First-principles data

Formula	Case	Functional	Remark	Mean bond length ⟨r⟩ of the stretching bonds [Å]
hydroxylated α-cristobalite SiO2(101) (single silanols, 4.9 OH/nm²)	band of the antisymmetric C-H stretch of CH3 bonded to N (the lower in wavenumber of 2 such; 3 modes per cell) at the reacting site after the step Zn-O-H* + Hf(NMe2)4 → Zn-O-Hf(NMe2)3* + HNMe2 (earlier: ZnMe2 binds at O-H and loses Me as CH4, then H2O replaces the grafted group's Me with OH, releasing CH4), 1.6 nm² cell	PBEsol	the product may have lower forms	1.112